Calculated properties

| Compound | Symmetry | Case | Functional | Remark | Result | observed |
|---|---|---|---|---|---|---|
| Mg6SiO8 | Fm-3m, cubic | - | DFT (r2SCAN) | - | net magnetic moment 0.00 μB/atom | - |
| Zn2Ge3O8 | P4332, cubic | O vacancy | the study of a defect (r2SCAN, against HSE06's band edges) | - | defect's formation energy in mid-gap, under the growth that favours it 0.89 eV | - |
| Au4BaRb2 (310) surface | I-42d, tetragonal | - | DFT (r2SCAN) | may be polar | surface energy 0.32 J/m2 | - |
| IrAsSe | Pca21, orthorhombic | - | r2SCAN+rVV10 | - | calculated band gap 1.28 eV | - |
| WVNa5Se8 (10-1) surface | C2, monoclinic | - | r2SCAN+rVV10 | perhaps lowered by a distortion | surface energy 0.33 J/m2 | - |
| MAX-phase niobium germanium carbide (20-21) surface | - | - | DFT (r2SCAN) | - | surface energy 2.06 J/m2 | - |
| PtGaAl | F-43m | - | DFT (r2SCAN) | - | volume 17.2 Å³/atom | - |
| BaLaMgRuO6 | I-4 | interstitial He | DFT (r2SCAN) | - | binding energy of one added He atom -1.65 eV; volume that one added He atom takes up 7.1 Å³; change of the cell's net moment with one He atom added 0.00 μB | - |
| Al4Si3O12 | I222, orthorhombic | - | derived from a search for surface states (r2SCAN) | - | share of the crystal's semilocal gap that the face keeps 85 % | - |
| Ba2ZnWO6 | Fm-3m | - | DFT (r2SCAN) | - | density 7.66 g/cm³; energy above competing phases -18 meV/atom; cohesive energy 5.74 eV/atom | - |
| Rb2HgH4 | P21/m | - | DFT (r2SCAN) | - | formation energy -0.16 eV/atom | - |
| tetragonal STO | I4/mcm, tetragonal | - | r2SCAN+rVV10 | - | formation energy -3.53 eV/atom | SrTiO3 (perovskite, Pm-3m): formation enthalpy = -397 kcal/mol (298 K) |
| BeCu8Pt16Lu7 | I4/mmm, tetragonal | - | DFT (r2SCAN) | - | shear modulus 69 GPa; Young's modulus 184 GPa | - |
| Dy2O3 (dysprosia) | Ia-3, cubic | - | derived from HSE06, and from the study of self-trapping (r2SCAN, with the carrier's self-interaction removed), with any spin-orbit correction | 4f levels left out | calculated band gap, with any spin-orbit shift, less the depth of the self-trapped hole's level 4.01 eV | - |
| GaIrYbGe | Pnma, orthorhombic | - | DFT (r2SCAN) | the magnetic order is undecided | net magnetic moment 0.00 μB/atom | - |
| RuMo2Ti2 (105) surface | I4/mmm, tetragonal | - | DFT (r2SCAN) | - | work function 4.58 eV | - |
| LuV30C30H | R-3, rhombohedral | - | DFT (r2SCAN) | - | net magnetic moment 0.00 μB/atom | - |
| Ti3GeN2 | P63/mmc, hexagonal | - | DFT (r2SCAN) | - | formation energy -1.50 eV/atom | - |
| Nb2Sn2O7 (112) surface | I-42d, tetragonal | - | DFT (r2SCAN) | perhaps lowered by a distortion | surface energy 0.40 J/m2 | - |
| AlZn16Cd15PTe31 | Cm, monoclinic | - | HSEsol | - | volume 30.4 Å³/atom | - |
| GeSi35C36 | P3m1, trigonal | - | hybrid DFT (HSE06) | - | calculated least direct gap 4.03 eV | - |
| GaCsC9Te2 | C2/m, monoclinic | - | r2SCAN+rVV10 | - | formation energy -0.24 eV/atom | - |
| Al2OsRu2Ti (100) surface | Cmmm, orthorhombic | - | RPBE | - | adsorption energy of N by RPBE -0.37 eV | - |
| Ta8Y8N16H | P-6m2, hexagonal | treated as non-magnetic | DFT (r2SCAN) | - | volume 11.8 Å³/atom | - |
| PdSiB2O6 | I-42d, tetragonal | - | r2SCAN+rVV10 | - | net magnetic moment 0.00 μB/atom | - |
| W2Ta2RbN5 | P-6m2, hexagonal | - | DFT (r2SCAN) | - | calculated band gap 0.00 eV | - |
| Cs8BaTi2O9 | P-1 | - | hybrid DFT (HSE06) | - | calculated least direct gap 2.93 eV | - |
| CoHfP (210) surface | Pnma, orthorhombic | slab: large | RPBE | - | adsorption energy of C by RPBE 2.25 eV; adsorption energy of O by RPBE -0.62 eV; adsorption energy of C less that of O by RPBE 2.87 eV | - |
| tetragonal Fe2B | I4/mcm | - | revTPSS | - | calculated band gap 0.00 eV | band gap = 0 eV (a metal, no gap) |
| Bi16Ge2Si10O47(O2) | P1 | - | hybrid DFT (HSE06) | - | volume 14.8 Å³/atom | - |
| SnHfRh2 | I4/mmm, tetragonal | - | DFT (r2SCAN) | - | volume 16.8 Å³/atom | - |
| Cs3C14 | C2/m, monoclinic | - | r2SCAN+rVV10 | - | net magnetic moment 0.00 μB/atom | - |